{"formula": "yttrium gold telluride (YAuTe₂)", "sg": "No. 8", "xc": "r2SCAN+rVV10", "shear modulus [GPa]": 11.9, "Young's modulus [GPa]": 31.8, "Poisson ratio": 0.34, "density [g/cm³]": 7.75, "hydrostatic bulk modulus [GPa]": 32.2, "universal anisotropy index": 7.0}
{"formula": "intermetallic Hf₅Sn₄", "sg": "No. 193", "xc": "r2SCAN", "shear modulus [GPa]": 69.1, "Young's modulus [GPa]": 174, "Poisson ratio": 0.26, "density [g/cm³]": 11.7, "hydrostatic bulk modulus [GPa]": 119, "universal anisotropy index": 0.09}